Calculated properties

formula & symmetry & case & theory & remark & result \\
\hline
intermetallic V₃W₆Cr₂ & C2/m, no. 12 & (110) slab, 4.2 Å thick film & DFT-HSE06 & - & electronic density of states near the Fermi level (within about 0.2 eV) 0.722 states/eV per atom \\
In3SbTe2 & C2/c & - & SevenNet-l3i5 (machine-learned potential) & - & volume per atom 30.1 A^3/atom \\
Si₇C & I4̄2m, no. 121 & - & MACE-MPA-0 (machine-learned potential) & - & E_f 0.14 eV atom⁻¹ \\
Cd3In2O6 & R3m & P substituting for O (site 3 of 6), 16.7% P & DFT-HSE06 & - & computed HOMO-LUMO gap 0.000 eV \\
tantalum chromium aluminum carbide (Ta₃CrAl₂C₂) & P3m1, no. 156 & Al_{Ta}⁰ (site 3 of 3), supercell of 32 atoms & DFT-PBEsol & - & electronic density of states near the Fermi level (within about 0.4 eV) 0.448 states/eV per atom \\
CsRbAg₂HfSe₄ & P2, no. 3 & Bi_{Hf}, on 1 of 4 sublattice sites & DFT-PBEsol & - & substitution energy E_sub 4.79 eV \\
intermetallic SrRhZn & - & (100)-cut slab, ~9 Å thick, indexed on the ordered crystal's axes, outermost Rh replaced by Co & rMS-RPBEl & - & work function Φ 2.85 eV \\
yttrium scandium gallium nitride (Y₆ScGaN₈) & R3̄m, no. 166 & Vac_{N}⁰ (site 4 of 4), pure-element reservoirs, 48-atom supercell & r2SCAN+D3(BJ)-ATM & - & E_f 3.95 eV \\
Y₄CSn₂ & I4/mmm, no. 139 & (100) slab, 11.8 Å thick film & AM05 & doubtful: it includes the strain energy of another functional's geometry & surface formation energy 1.24 J/m2 \\
intermetallic TaNb₃Mo₄ & Pmmm, no. 47 & Vac_{Mo}⁰ (next to 6 Nb and 2 Ta), pure-element reservoirs, 32-atom supercell & DFT-HSE06 & doubtful: it includes the strain energy of another functional's geometry & E_f 3.56 eV \\
Zr₂TiGeO₈ & C2/m, no. 12 & Vac_{Zr}⁰, pure-element reservoirs, 36-atom supercell & r2SCAN+rVV10 & - & E_f 16.72 eV \\
manganese nickel fluoride (MnNiF₆) & R3̄, no. 148 & - & DFT-PBEsol & - & isotropic shear modulus μ (Hill approximation) 38.93 GPa; VRH-averaged elastic modulus E 86.30 GPa; elastic stiffness constant C11 76.91 GPa; elastic stiffness constant C12 -12.42 GPa; elastic stiffness constant C13 32.78 GPa; elastic stiffness constant C33 110.8 GPa \\
CuAuSn & I4/mmm & In substituting for Au, 1 in 10 & TM & - & electronic density of states near the Fermi level (within about 0.4 eV) 0.318 states/eV per atom \\
Ga₂SeS & - & As_{S} in a sheet, on 1 of 8 sublattice sites & DFT-PBEsol & - & net spin magnetisation per cell 1 μB; largest on-site spin moment 0.223 μB \\
potassium sodium iodide (K₂NaI₃) & Immm, no. 71 & (100) slab, 7.2 Å thick film & SCAN+rVV10 & - & CBM depth below vacuum 1.81 eV \\
Ag2InGaSe2Te2 & C2 & (100) surface, 6.2 Å film & DFT-PBEsol & doubtful: the cells may differ in a second way, such as a distortion that only some of them made, so their differences needn't come from the stated change & surface formation energy 0.51 J/m2 \\
BaMnPF & P4/nmm, no. 129 & (100) slab, 5.9 Å thick film & r2SCAN+rVV10 & - & total magnetic moment per atom 0.75 μB/atom \\
iron aluminum silicide (Fe₂Al₃Si) & Fd3̄m, no. 227 & Tl_{Al}, on 1 of 12 sublattice sites & DFT-PBEsol & - & electronic density of states near the Fermi level (within about 0.4 eV) 0.606 states/eV per atom \\
MgCdZn3Te5 & R3m & - & vdW-DF2 & - & mh* (harmonic average over directions) 0.231 m_0 \\
intermetallic Co₂Pt & - & (001)-cut slab, slab thickness of about 11 Å & DFT-PBEsol & - & total magnetic moment per atom 1.36 μB/atom \\
HfTa2Nb3C6 & P3m1 & neutral Ta vacancy (site 2 of 2), 48-atom cell, from the pure elements & DFT-PBEsol & doubtful & E_f 5.03 eV \\
Al₄AsSb₃ & P3m1, no. 156 & (112̄0) slab, 4.3 Å thick film & DFT-HSE06 & - & surface formation energy 0.49 J/m2 \\
MgNiP & P4/nmm & (100) surface, 7.5 Å film & r2SCAN+rVV10 & - & work function Φ 4.29 eV \\
MoCo₃Si₂Ge₂ & P1, no. 1 & - & WC & doubtful: it includes the strain energy of another functional's geometry & E_f -0.28 eV atom⁻¹ \\
strontium manganese zirconium nitride (SrMnZrN₃) & - & (110)-cut slab, ca. 9 Å thick, in the ordered crystal's own setting & DFT-HSE06 & - & largest on-site spin moment 2.485 μB \\
intermetallic Ti₃Mo₂Ni & P4/mmm, no. 123 & Vac_{Ti}⁰ (8-fold site), supercell of 24 atoms & DFT (LDA) & - & electronic density of states near the Fermi level (within about 0.4 eV) 1.166 states/eV per atom \\
CaYIr4 & F-43m & neutral B interstitial, 24-atom cell & r2SCAN+SOC & - & electronic density of states near the Fermi level (within about 0.4 eV) 0.686 states/eV per atom \\
SnGe4 & I41/a & (110) surface, 9.8 Å film, hydrogen-capped & DFT-HSE06 & - & computed minimum direct band gap 1.942 eV \\
intermetallic Fe₂PdNi₅ & Pbam, no. 55 & - & MACE-MPA-0 (machine-learned potential) & - & E_f -0.07 eV atom⁻¹ \\
hafnium zirconium titanium selenide (Hf₂Zr₂TiSe₁₀) & P3m1, no. 156 & Oᵢ⁰, supercell of 45 atoms & MS1 & - & computed largest spacing between adjacent energy levels near the Fermi level 0.229 eV; computed HOMO-LUMO gap 0.229 eV \\
intermetallic ZrNb₂Mo₂ & Cmcm, no. 63 & (001) slab, 4.7 Å thick film & HSE03 & - & work function Φ 4.33 eV \\
intermetallic FeIr₂Pd & R3̄m, no. 166 & (112̄0) slab, 4.0 Å thick film & DFT-HSE06 & - & computed band gap 0.00 eV \\